Task: estimate the r2SCAN+rVV10 shifted to the HSE06 gap result for Ag<sub>3</sub>LiSe<sub>4</sub>Ti [P-43m, cubic].
Answer: long-wavelength refractive index 2.54, ε<sub>∞</sub> 6.45, index of refraction n for 589 nm light 2.87, photon energy at which the direct absorption coefficient reaches 1 μm⁻¹ 2.53 eV, calculated offset of the absorption onset above the band gap 0.42 eV and photon energy at which the direct absorption coefficient reaches 10 μm⁻¹ 2.72 eV

Q: What does r2SCAN+rVV10 give for PTeY<sub>2</sub> [P6<sub>3</sub>/mmc, hexagonal]?
A: The shear modulus G is 53.0 GPa, the Young's modulus is 130 GPa, the lateral contraction ratio ν is 0.23, the crystallographic density D<sub>x</sub> is 5.43 g cm⁻³, the bulk modulus is 80.0 GPa and the A<sub>U</sub> is 0.23.

Q: What does r2SCAN give for Ca2Au2SbAs [P3m1]?
A: The DOS at E<sub>F</sub> with SOC is 0.05 per eV per atom.

Task: estimate the r2SCAN result for B<sub>7</sub>ClMg<sub>3</sub>O<sub>13</sub> [F-43c, cubic].
Answer: crystallographic density D<sub>x</sub> 2.98 g cm⁻³
As measured, B7ClMg3O13 (boracite, Pca21) has a density of 2.95 g/cm³.

Q: What does r2SCAN give for zinc arsenate [C2/c, monoclinic]?
A: The electron effective mass for density of states calculations is 0.36 m0, the N<sub>c</sub> at room temperature is 5.5e+18 cm^-3, the energy separation to the next conduction band is 0.93 eV, the hole effective mass m<sub>p</sub>* is 5.4 m0, the valence-band density-of-states effective mass is 5.6 m0 and the effective density of states in the valence band at room temperature is 3.3e+20 cm^-3.

Q: What does r2SCAN+rVV10 give for RbTl5Cl6 [C2/m]?
A: The hydrostatic pressure coefficient of the energy gap is -135 meV/GPa, the calculated slope of E<sub>g</sub> versus the natural logarithm of volume is 3.21 eV, the calculated volume deformation potential of the minimum direct band gap is 3.15 eV and the bulk modulus is 23.7 GPa.

Task: estimate the r2SCAN result for Ca2Cu4AlGe3 [P-4m2].
Answer: cell volume per atom 17 Å3/atom

Task: estimate the r2SCAN result for AuMoTa<sub>2</sub> [P4/mmm, tetragonal].
Answer: absorption cross section per unit volume of a small sphere in water from 400 to 700 nm 9.8 μm²/μm³ and absorption cross section per unit volume of a small sphere in water from 700 to 1350 nm 5.5 μm²/μm³